First-principles data

low-density amorphous structure of InGaZnO4 at 5.53 grams per cubic centimetre, O atom (neighbours Ga at 1.93 Å (which has 4 O), Zn at 2.01 Å (4 O), Zn at 2.08 Å (4 O), In at 2.18 Å (5 O); 2.56 Å from the defect) at an O vacancy holding two H (charge 0; as two H on metals; the missing O was bonded to 3 In and 1 Ga; nearest metals Ga at 1.9 Å, In at 2.3 Å, In at 2.4 Å, In at 2.8 Å and In at 3.6 Å)
functional: LAK ΔSCF on r2SCAN geometries
remark: not checked against measurements; a learned potential made the glass; includes a lasting rearrangement of the glass
O 1s chemical shift in binding energy, referenced to the average of all O sites in the defect-free film: -0.37 eV